Computed values

monoclinic Ge5SnSiC5 (space group Pm), uniaxial strain ∥ [010]: -1%; r2SCAN; density of states within about 0.4 eV of the Fermi level 0.126 states/eV per atom
monoclinic HfZr5N6 (space group C2/m), uniaxial strain ∥ [010]: +1.5%; LDA; density of states within about 0.4 eV of the Fermi level 0.321 states/eV per atom
orthorhombic TiW2NbO8 (space group Pmmm), at the lattice parameters of TiV2NbO8; PBE; density of states within about 0.4 eV of the Fermi level 0.560 states/eV per atom; spin polarisation near the Fermi level 0.98 %
monoclinic NbTi3O8 (space group C2/m), (001) in-plane biaxial strain of -3%; PBEsol (remark: doubtful); density of states within about 0.4 eV of the Fermi level 0.326 states/eV per atom
orthorhombic AlB5As6 (space group Amm2); LDA; density of states within about 0.4 eV of the Fermi level 0.064 states/eV per atom
monoclinic MoReS2Se2 (space group Pm); PBE+D3(BJ); density of states within about 0.4 eV of the Fermi level 0.186 states/eV per atom
rhombohedral Co2OS (space group R-3m), collinear AFM, moments changing sign from one (0001) plane to the next; PBEsol (remark: doubtful); density of states within about 0.4 eV of the Fermi level 1.218 states/eV per atom
trigonal ordered Ge0.5SiSn0.5C (space group P3m1), (0001) in-plane biaxial strain of +1.5%; optB88-vdW; density of states within about 0.4 eV of the Fermi level 0.091 states/eV per atom